B2CoRu2 in P4/mbm by r2SCAN → volume 10 Å³/atom